{"compound": "triclinic C14H7ClN4O5", "space_group": "P-1, triclinic", "method": "r²SCAN+rVV10", "minimum H–N interatomic distance [Å]": 1.01, "minimum C–H interatomic distance [Å]": 1.08, "minimum C–N interatomic distance [Å]": 1.16, "minimum C–O interatomic distance [Å]": 1.22, "minimum O–N interatomic distance [Å]": 1.22, "dNN(C–C) [Å]": 1.37}
{"compound": "rhombohedral Hf3Zr3TiN8", "space_group": "R-3m, rhombohedral", "method": "r2SCAN", "optical reflectivity R at 450 nm [%]": 25, "optical reflectivity R at 550 nm [%]": 17, "optical reflectivity R at 633 nm [%]": 71, "optical reflectivity R at 650 nm [%]": 73}